First-principles data

## wurtzite GaAs in P63mc, (11-20) surface
r²SCAN results
remark: on (11−20), next to As and Ga
ΔE‡_diss from H<sub>2</sub>(g) (r²SCAN): 0.89 eV
H<sub>2</sub> dissociation TS energy (r2SCAN): 0.89 eV
r²SCAN co-adsorption energy of adjacent H<sub>2</sub> fragments: 0.02 eV

## Ca16Bi12Sc15TaS20 in R3m, (01-18) surface
r²SCAN results
remark: on the Ca7Bi4Sc5S10 side of (01−18), next to Bi and Sc
ΔE‡_diss from H<sub>2</sub>(g) (r²SCAN): 1.34 eV
DFT-r2SCAN reaction barrier for H<sub>2</sub> dissociation from the adsorbed molecular precursor: 1.76 eV
H<sub>2</sub> dissociation TS energy (r2SCAN): 1.34 eV

## Zr7N8 in Fm-3m, (100) surface
r²SCAN results
remark: on the Zr3N4 side of (100), next to N and Zr
ΔE‡_diss from H<sub>2</sub>(g) (r²SCAN): 0.32 eV
DFT-r2SCAN reaction barrier for H<sub>2</sub> dissociation from the adsorbed molecular precursor: 0.46 eV
H<sub>2</sub> dissociation TS energy (r2SCAN): 0.32 eV
r²SCAN co-adsorption energy of adjacent H<sub>2</sub> fragments: -0.43 eV

## Ti<sub>3</sub>MoC<sub>4</sub> in Cmmm, no. 65, (201)-oriented surface
r²SCAN results
remark: on (201), next to C and Ti
ΔE‡_diss from H<sub>2</sub>(g) (r²SCAN): 0.58 eV
DFT-r2SCAN reaction barrier for H<sub>2</sub> dissociation from the adsorbed molecular precursor: 0.73 eV
H<sub>2</sub> dissociation TS energy (r2SCAN): 0.58 eV
r²SCAN co-adsorption energy of adjacent H<sub>2</sub> fragments: 0.52 eV

## CoGa<sub>2</sub> in P4/mmm, no. 123, (100)-oriented surface
r²SCAN results
remark: on (100), nearest to Co
ΔE‡_diss from H<sub>2</sub>(g) (r²SCAN): 0.38 eV
r²SCAN co-adsorption energy of adjacent H<sub>2</sub> fragments: -0.41 eV

## half-Heusler ScPtSb, (100)-oriented surface
the study of a molecule's splitting in DFT (r2SCAN, on a path from the gas that only a learned potential relaxed) results
remark: on (100)
ΔE‡_diss from H<sub>2</sub>(g) (r²SCAN): 0 eV

## Ca2TaN3 in Cmc21, (100) surface
r²SCAN results
remark: on (100), next to Ca and N
ΔE‡_diss from H<sub>2</sub>(g) (r²SCAN): 0.06 eV
DFT-r2SCAN reaction barrier for H<sub>2</sub> dissociation from the adsorbed molecular precursor: 0.17 eV
H<sub>2</sub> dissociation TS energy (r2SCAN): 0.06 eV
r²SCAN co-adsorption energy of adjacent H<sub>2</sub> fragments: -0.21 eV

## BaTiN2 (barium titanium nitride) in Pbca, No. 61, (001) slab
r²SCAN results
remark: on (001), with the saddle 0.42 eV below the gas
ΔE‡_diss from H<sub>2</sub>(g) (r²SCAN): 0 eV

## Mg<sub>8</sub>Ni<sub>7</sub>ZnBi<sub>8</sub> in F-43m, no. 216, (111)-oriented surface
r²SCAN results
remark: on the Mg side of (111), nearest to Ni
ΔE‡_diss from H<sub>2</sub>(g) (r²SCAN): 0.18 eV
H<sub>2</sub> dissociation TS energy (r2SCAN): 0.18 eV

## Ti<sub>2</sub>Ga<sub>2</sub>N in P-3m1, no. 164, (0001)-oriented surface
r²SCAN results
remark: on (0001), next to Ga
ΔE‡_diss from H<sub>2</sub>(g) (r²SCAN): 0.5 eV
H<sub>2</sub> dissociation TS energy (r2SCAN): 0.50 eV
r²SCAN co-adsorption energy of adjacent H<sub>2</sub> fragments: -0.71 eV

## Rh<sub>4</sub>Zn<sub>2</sub>SnGe in P4/mmm, no. 123, (112)-oriented surface
r²SCAN results
remark: on (112), nearest to Rh
ΔE‡_diss from H<sub>2</sub>(g) (r²SCAN): 0.02 eV

## Ba<sub>8</sub>Bi<sub>2</sub>O<sub>11</sub> in P2<sub>1</sub>/c, no. 14, (100)-oriented surface
r²SCAN results
remark: on (100), next to Ba and O
ΔE‡_diss from H<sub>2</sub>(g) (r²SCAN): 0.01 eV
DFT-r2SCAN reaction barrier for H<sub>2</sub> dissociation from the adsorbed molecular precursor: 0.09 eV
H<sub>2</sub> dissociation TS energy (r2SCAN): 0.01 eV
r²SCAN co-adsorption energy of adjacent H<sub>2</sub> fragments: -0.16 eV

## RhTi<sub>3</sub>Se<sub>6</sub> in P-31m, no. 162, (2-1-12)-oriented surface
r²SCAN results
remark: on (2−1−12), with the saddle 0.40 eV below the gas
ΔE‡_diss from H<sub>2</sub>(g) (r²SCAN): 0 eV

## chalcopyrite silver indium sulfide, (110)-oriented surface
r²SCAN results
remark: on (110), next to In and S
ΔE‡_diss from H<sub>2</sub>(g) (r²SCAN): 0.96 eV
DFT-r2SCAN reaction barrier for H<sub>2</sub> dissociation from the adsorbed molecular precursor: 1.03 eV
H<sub>2</sub> dissociation TS energy (r2SCAN): 0.96 eV
r²SCAN co-adsorption energy of adjacent H<sub>2</sub> fragments: -0.14 eV

## Li<sub>4</sub>MgO<sub>3</sub> in P2/c, no. 13, (112)-oriented surface
r²SCAN results
remark: on (112), next to Li and O
ΔE‡_diss from H<sub>2</sub>(g) (r²SCAN): 0.23 eV
DFT-r2SCAN reaction barrier for H<sub>2</sub> dissociation from the adsorbed molecular precursor: 0.31 eV
H<sub>2</sub> dissociation TS energy (r2SCAN): 0.23 eV

## Sc<sub>2</sub>C (discandium carbide) in P-3m1, no. 164, (0001)-oriented surface
r²SCAN results
remark: on (0001), nearest to Sc
ΔE‡_diss from H<sub>2</sub>(g) (r²SCAN): 0.03 eV
H<sub>2</sub> dissociation TS energy (r2SCAN): 0.03 eV